Ba2 Pb1 Se3 Sr1 Te1 [Pm] / optB88-vdW / reciprocal of the direction-averaged inverse hole effective mass: 0.533 m_0 / polycrystalline shear modulus in the Voigt-Reuss-Hill approximation: 22.76 GPa / VRH-averaged elastic modulus E: 57.18 GPa / Poisson's ratio (Hill): 0.256 / longitudinal sound velocity v_l (polycrystalline): 3.574 km s⁻¹